| formula | symmetry | functional | result |
|---|---|---|---|
| F6UZn | C2/m, No. 12 | HSE06 hybrid DFT | calculated bandgap 3.6 eV |
| AuNi2Pt3 | P4/mmm, No. 123 | r2SCAN meta-GGA | resistivity–mean free path product along the worst axis 10.2 ×10⁻¹⁶ Ω m²; current spin polarization 41 % |
| Al5ScY4 | P4/mmm, No. 123 | r2SCAN meta-GGA | bulk modulus 68 GPa |
| C12H11NO3 | Pc | r2SCAN+rVV10 | convex hull distance ΔE_hull 183 meV atom⁻¹; atomization energy per atom 5.13 eV per atom; crystal density 1.44 g/cm3 |
| O8P2RaSr2 | R-3m, No. 166 | HSE06 hybrid DFT | calculated minimum direct band gap 7.31 eV; calculated E_gap with SO coupling 6.96 eV; calculated minimum direct band gap with spin-orbit coupling 7.31 eV |
| Cl8K2Sn3 | C2/m, No. 12 | r2SCAN+rVV10 | calculated bandgap 3.2 eV |
| AlAu4Ti | Cmmm, No. 65 | r2SCAN meta-GGA | calculated bandgap 0.0 eV |
| Al3Cu2PdZr3 | P-62m, No. 189 | r2SCAN meta-GGA | NN Cu–Al separation 2.52 Å; NN Pd–Al separation 2.61 Å; NN Zr–Pd separation 2.78 Å |
| AuNi5Zn4 | P4/mmm, No. 123 | r2SCAN meta-GGA | avg. Bader charge (Ni) -0.12 e; avg. Bader charge (Au) -0.37 e; avg. Bader charge (Zn) 0.24 e |
| ZrPd7Al2 | I4/mmm | r2SCAN meta-GGA | electronic DOS at the Fermi energy 0.35 per eV per atom |
| RbLuPo2 | R-3m | r2SCAN with spin–orbit coupling | valence-band spin splitting 0.00 meV; spin-splitting parameter α of the valence band 0.00 eV Å; spin splitting of the conduction band 0.00 meV; conduction-band spin-splitting constant α 0.00 eV Å |
| ordered Ta0.5Nb0.5Se2 | P-6m2, No. 187 | r2SCAN+rVV10 | bulk modulus 45 GPa |